Calculations on one Ti atom on freestanding graphene with a single C vacancy surrounded by 3 substitutional N atoms in place of its rim atoms (where it lands) with r²SCAN+rVV10 (remark: the spin state depends on the k-mesh) yield a Hirshfeld moment on Ti of 1.57 Bohr magnetons and a total spin moment of the cell of 1.97 Bohr magnetons.
With r²SCAN+rVV10, we obtain for individual Ti atom on a free-standing 1H-WS$_{2}$ membrane with a single-atom W vacancy (where it lands) (remark: the spin state depends on the k-mesh) a Hirshfeld moment on Ti of 0.31 Bohr magnetons and a total spin moment of the cell of 2 Bohr magnetons.